DFT results

| Formula | Symmetry | System | Method | DFT-PBEsol per-axis ⟨u²⟩^(1/2) of Sn at T = 298 K [Å] |
|---|---|---|---|---|
| Ta2Sn | Pnma | element: Sn | PBEsol, harmonic | 0.064 |
| RhPtSn | Pnma | element: Sn | PBEsol, harmonic | 0.080 |